Task: estimate the r2SCAN+rVV10 result for Sn6As2TeS3 in C2/m, #12.
Answer: absorption of a small sphere in water (400 to 700 nm) 11 μm²/μm³ and absorption of a small sphere in water (700 to 1350 nm) 3.5 μm²/μm³

Q: What does DFT-r2SCAN give for Hf4AlN2S in P-6m2, #187?
A: The absorption of a small sphere in water (400 to 700 nm) is 15 μm²/μm³ and the absorption of a small sphere in water (700 to 1350 nm) is 5.6 μm²/μm³.